Computed values

r2SCAN meta-GGA predicts that ZrZnLi2O4 (space group No. 119) has a magnetization M of 0.0 μB per atom.
HSE06 hybrid DFT gives SiSe (space group No. 63) a calculated direct band gap of 0.60 eV and a bandgap calculated with spin–orbit coupling (SOC) of 0.51 eV.